Calculated properties

Pnma CaTiO3(010) on F-43m GaP(100), fit 2 by r²SCAN+rVV10 => work of separation 1.36 J/m², shortest distance across 1.87 Å, interface dipole -0.324 eV
Pmmn Cu₃Sn (100)/R3̄c LaAlO₃ (0001) junction by r²SCAN+rVV10 (remark: this method failed a lab check: work of separation) => work of separation 0.621 J/m²
I4₁/amd TiO₂ (112)/P6₃mc GaN (112̄0) junction by r²SCAN+rVV10 => work of separation 2.08 J/m², shortest distance across 1.85 Å, interface dipole 0.838 eV
Fm-3m NaBr(100) on P21/c As2Se3(010) by r²SCAN+rVV10 => work of separation 0.252 J/m², shortest distance across 3.12 Å, interface dipole -0.0918 eV
F-43m ZnS(110) on Pnma Ca2GeO4(010) by r²SCAN+rVV10 => work of separation 1.14 J/m², shortest distance across 1.97 Å, interface dipole 1.85 eV
Fm3̄m Co₂FeAl (110)/Fm3̄m K₂Te (110) junction by r²SCAN+rVV10 (remark: this method failed a lab check: work of separation) => work of separation 0.847 J/m²
Fm3̄m Li₂O (111)/P31c Si₃N₄ (101̄0) junction by r²SCAN+rVV10 => work of separation 2.08 J/m², shortest distance across 1.61 Å, interface dipole -1.70 eV
Pcca BiGaO₃ (001)/P4₂/nmc ZrO₂ (100) junction by r²SCAN+rVV10 => work of separation 1.28 J/m², shortest distance across 2.09 Å, interface dipole 0.495 eV
Fm3̄m Li₂O (111)/R3̄c Al₂O₃ (0001) junction by r²SCAN+rVV10 => work of separation 1.94 J/m², shortest distance across 1.80 Å, interface dipole -1.76 eV
P6₃/mmc Ru (101̄0)/Pnma SrHfO₃ (101) junction by r²SCAN+rVV10 (remark: this method failed a lab check: work of separation) => work of separation 2.05 J/m²
Cmcm Pd₃Te₂ (110)/P6₃mc AlN (101̄0) junction by r²SCAN+rVV10 (remark: this method failed a lab check: work of separation) => work of separation 1.55 J/m²
Fe (110) coating on TaN-terminated TaN (112̄1) (ε-TaN type) by r²SCAN+rVV10 => work of separation 3.51 J/m², work of adhesion (at most twice the metal's surface energy) 3.51 J/m², contact angle 76.3 degrees, spacing 1.99 Å
P6₃/mmc Hf (0001)/Fm3̄m CeO₂ (111) junction by r²SCAN+rVV10 (remark: this method failed a lab check: work of separation) => work of separation 3.20 J/m²
P-3m1 SrMg2As2(10-11) on P4/mmm K2PdCl4(201) by r²SCAN+rVV10 => work of separation 0.301 J/m², shortest distance across 2.48 Å, interface dipole -0.210 eV
P3̄m1 MgI₂ (0001)/F4̄3m GaAs (110) junction, coincidence cell 3 by r²SCAN+rVV10 => work of separation 0.168 J/m², shortest distance across 3.82 Å, interface dipole -0.124 eV
P3̄m1 MgBr₂ (0001)/Fm3̄m ThO₂ (111) junction, coincidence cell 2 by r²SCAN+rVV10 => work of separation 0.246 J/m², shortest distance across 3.16 Å, interface dipole -0.211 eV
P4/nmm PrOI (001)/R3m InGaZnO₄ (112̄0) junction by r²SCAN+rVV10 => work of separation 0.291 J/m², shortest distance across 3.24 Å, interface dipole -0.408 eV
P4₂/mnm SnO₂ (100)/Pnma CaSc₂O₄ (001) junction by r²SCAN+rVV10 => work of separation 1.72 J/m², shortest distance across 2.03 Å, interface dipole 1.28 eV
Fm3̄m KF (100)/Fm3̄m SrO (100) junction, coincidence cell 2 by r²SCAN+rVV10 => work of separation 0.269 J/m², shortest distance across 2.79 Å, interface dipole -0.635 eV
Pna2₁ MgSiN₂ (100)/4H SiC (101̄0) junction, coincidence cell 2 by r²SCAN+rVV10 => work of separation 2.81 J/m², shortest distance across 1.74 Å, interface dipole -0.385 eV
I4/m Ta₄N₅ (001)/Fm3̄m MgO (100) junction by r²SCAN+rVV10 (remark: this method failed a lab check: work of separation) => work of separation 2.58 J/m²
P4/nmm LaOCl (001)/Pbam PbZrO₃ (001) junction by r²SCAN+rVV10 => work of separation 0.647 J/m², shortest distance across 2.77 Å, interface dipole -0.322 eV
P3̄m1 BaMg₂P₂ (0001)/P3₁21 Se (101̄0) junction by r²SCAN+rVV10 => work of separation 0.563 J/m², shortest distance across 2.34 Å, interface dipole -0.904 eV
Pm3̄m LaZn (111)/P6₃mc AlN (0001)A junction, coincidence cell 2 by r²SCAN+rVV10 (remark: this method failed a lab check: work of separation) => work of separation 3.00 J/m²
Nb (110) coating on rock salt-type TiN (110) by r²SCAN+rVV10 => work of separation 3.78 J/m², work of adhesion (at most twice the metal's surface energy) 3.78 J/m², contact angle 58.3 degrees, spacing 1.92 Å
P3̄m1 MgI₂ (0001)/R3̄m RbNdS₂ (0001) junction by r²SCAN+rVV10 => work of separation 0.148 J/m², shortest distance across 3.90 Å, interface dipole 0.464 eV
Aem2 Bi₂TeO₅ (100)/F4̄3m SiGe (110) junction by r²SCAN+rVV10 => work of separation 1.05 J/m², shortest distance across 1.60 Å, interface dipole -1.01 eV
Pm3̄m KZnF₃ (100)/F4̄3m SiGe (110) junction, coincidence cell 2 by r²SCAN+rVV10 => work of separation 1.00 J/m², shortest distance across 1.64 Å, interface dipole -0.224 eV
P3₁21 AlPO₄ (0001)/C2/c Nb₂O₅ (100) junction, coincidence cell 2 by r²SCAN+rVV10 => work of separation 1.83 J/m², shortest distance across 1.75 Å, interface dipole 1.73 eV
Fm-3m NaBr(100) on Fm-3m MgO(100) by r²SCAN+rVV10 => work of separation 0.259 J/m², shortest distance across 3.16 Å, interface dipole -0.390 eV
F4̄3m ZnTe (110)/Pm3̄m TlCl (110) junction by r²SCAN+rVV10 => work of separation 0.291 J/m², shortest distance across 2.35 Å, interface dipole 0.574 eV
Fm3̄m Pt (100)/Fm3̄m Yb (100) junction by r²SCAN+rVV10 => work of separation 4.34 J/m², shortest distance across 2.83 Å